| Compound | Symmetry | Theory | Result |
|---|---|---|---|
| BaCu<sub>2</sub>O<sub>4</sub> | C2/m | r²SCAN+U, at 300 K with vibrations | vibrationally corrected r²SCAN+U equilibrium volume at room temperature 15.90 Å3/atom |
| Sc<sub>6</sub>Si<sub>10</sub>O<sub>29</sub> | C2 | r2SCAN meta-GGA | electronic contribution to the dielectric constant 3.13; frequency of the lowest-lying optic mode at the zone centre 46 1/cm; maximum zone-center phonon frequency with LO-TO splitting 1221 1/cm |
| ZnGa2SnP4 | I-4 | r²SCANh | calculated E<sub>g</sub> 1.85 eV |
| Li2AuPO4 | Pmn21 | a calculation of effective masses (r²SCAN on HSE06's structure, without spin-orbit coupling) | energy separation between the highest and second-highest valence bands at the VBM k-point 0.03 eV |